{"formula": "PtNiAs", "sg": "P4/nmm", "case": "on the lattice of RhNiAs", "xc": "LAK", "N(E) within ~0.2 eV of E_F [states/eV per atom]": 0.602}
{"formula": "C3Pb", "sg": "P-4m2", "xc": "DFT (PBEsol)", "N(E) within ~0.2 eV of E_F [states/eV per atom]": 0.367, "avg. Fermi velocity v_F [10⁵ m/s]": 6.651}
{"formula": "AgAl3Cu", "sg": "P2/m", "xc": "DFT (PBEsol)", "N(E) within ~0.2 eV of E_F [states/eV per atom]": 0.275}
{"formula": "Al2Co2Ni", "sg": "P3m1", "xc": "DFT (LDA)", "N(E) within ~0.2 eV of E_F [states/eV per atom]": 1.243, "spin polarization near E_F [%]": -49.63}
{"formula": "As4Li4NiPd", "sg": "C2/m", "case": "-1% biaxial strain in the (001) plane", "xc": "DFT (LDA)", "N(E) within ~0.2 eV of E_F [states/eV per atom]": 0.203, "E(ε) − E(0) [meV per atom]": 1.363, "mean biaxial stress (tension positive) [GPa]": -1.323}
{"formula": "Nb4Si5W", "sg": "R-3m", "xc": "rev-vdW-DF2", "N(E) within ~0.2 eV of E_F [states/eV per atom]": 0.642}
{"formula": "PbHgTe2", "sg": "R-3m", "xc": "DFT (LDA)", "N(E) within ~0.2 eV of E_F [states/eV per atom]": 0.301, "avg. Fermi velocity v_F [10⁵ m/s]": 6.966, "G_H [GPa]": 20.46, "Hill-averaged Young's modulus [GPa]": 55.40, "elastic stiffness constant C11 [GPa]": 88.92, "elastic stiffness constant C12 [GPa]": 50.52}
{"formula": "Li2RhAl", "sg": "F-43m", "case": "on the lattice of Li2RhGa", "xc": "PW91", "N(E) within ~0.2 eV of E_F [states/eV per atom]": 0.337, "avg. Fermi velocity v_F [10⁵ m/s]": 7.737}
{"formula": "BiGaGeS4", "sg": "I-4m2", "case": "at 1 GPa", "xc": "DFT (PBE)", "N(E) within ~0.2 eV of E_F [states/eV per atom]": 0.108}
{"formula": "Au6GaSb", "sg": "Pmm2", "xc": "PBE+D3(BJ)", "N(E) within ~0.2 eV of E_F [states/eV per atom]": 0.312}
{"formula": "Mg3Au", "sg": "P63/mmc", "case": "+1.6% biaxial strain in the (0001) plane", "xc": "r2SCAN+D3(BJ)", "N(E) within ~0.2 eV of E_F [states/eV per atom]": 0.301}
{"formula": "As5LaY4", "sg": "R-3m", "xc": "DFT (PBE)", "N(E) within ~0.2 eV of E_F [states/eV per atom]": 0.118}